DFT results

* amorphous InGaZnO4 (cooled at 3 K/ps), In atom (bonded to 6 O; 3.70 Å from the defect) at an O vacancy holding one H (charge +1; as H on metal; the missing O was bonded to 2 Ga and 1 Zn; nearest metals Ga at 1.8 Å, Ga at 2.0 Å, Zn at 2.7 Å, Zn at 2.9 Å and Zn at 3.2 Å): r2SCAN meta-GGA (remark: not checked against measurements; a learned potential made the glass; without the cell's charged background, about 0.2 eV higher per unit of positive charge; with the core hole its sign may differ) initial-state In 1s binding-energy shift (relative to its element's mean in the defect-free film) 0.17 eV, initial-state In 1s binding-energy shift (relative to the same atom without the defect) 0.19 eV
* amorphous In-Ga-Zn-O (In:Ga:Zn = 4:1:1), In atom (bonded to 5 O; 3.20 Å from the defect) at interstitial H (charge +1; as a hydroxyl; nearest metals In at 2.6 Å, In at 2.6 Å, In at 2.7 Å, In at 3.2 Å and In at 3.5 Å): r2SCAN meta-GGA (remark: not checked against measurements; a learned potential made the glass; the structure isn't a minimum in HSE06; without the cell's charged background, about 0.2 eV higher per unit of positive charge; with the core hole its sign may differ) initial-state In 1s binding-energy shift (relative to its element's mean in the defect-free film) 0.22 eV, initial-state In 1s binding-energy shift (relative to the same atom without the defect) -0.08 eV
* amorphous In-Ga-Zn-O (In:Ga:Zn = 2:1:2), In atom (bonded to 6 O; 3.75 Å from the defect) at interstitial H (charge -1; as H on metal; nearest metals Zn at 1.6 Å, In at 2.0 Å, Zn at 2.8 Å, Zn at 3.5 Å and Zn at 3.6 Å): r2SCAN meta-GGA (remark: not checked against measurements; a learned potential made the glass; usually not the lowest form at this charge; without the cell's charged background, about 0.2 eV higher per unit of positive charge; with the core hole its sign may differ) initial-state In 1s binding-energy shift (relative to its element's mean in the defect-free film) -0.57 eV, initial-state In 1s binding-energy shift (relative to the same atom without the defect) 0.03 eV
* indium zinc oxide (amorphous, 1 In per 2 Zn), In atom (neighbours O at 2.05, 2.12, 2.13, 2.15 and 2.17 Å; nearest metal Zn at 2.91 Å), defect-free, melt-quenched sample 1: r2SCAN meta-GGA (remark: not checked against measurements; a learned potential made the glass) initial-state In 1s binding-energy shift (relative to its element's mean in the defect-free film) -0.12 eV